Simulation summary

LaYCu3 (space group Cmcm) was studied in r2SCAN meta-GGA, where its occupation n_5d per La atom equals 2.4, its centroid of the occupied La 5d PDOS (E_F = 0) equals -2.26 eV, its occupation n_4f per La atom equals 0.2, its centroid of the occupied La 4f PDOS (E_F = 0) equals -1.91 eV, its occupation n_4d per Y atom equals 2.1 and its centroid of the occupied Y 4d PDOS (E_F = 0) equals -1.81 eV.
Ba2EuTe3 (space group P-3m1) was studied in r2SCAN+rVV10, where its volume equals 40 A^3/atom.
Within r2SCAN meta-GGA, β-SrNH is found to have a B/G of 1.63, a P-wave velocity V_P of 4.96 km s⁻¹, a speed of sound (transverse waves) of 2.88 km s⁻¹, an average sound velocity of 3.20 km s⁻¹, a Θ_D of 396 K and a minimum lattice thermal conductivity κ_min of 1.0 W/(m·K).
SrCu3Al2 (space group Cmcm) was studied in r2SCAN meta-GGA, where its unscreened Drude plasma frequency ħω_p equals 3.86 eV, its minimum unscreened plasma energy over polarizations equals 3.48 eV, its lowest volume plasmon energy E_p equals 12.07 eV, its localised surface plasmon Q factor (−ε_1/ε_2) for 633 nm light equals 0.33, its solar absorptance α_s (opaque) equals 38 % and its visible light transmittance of a 10 nm film equals 29 %.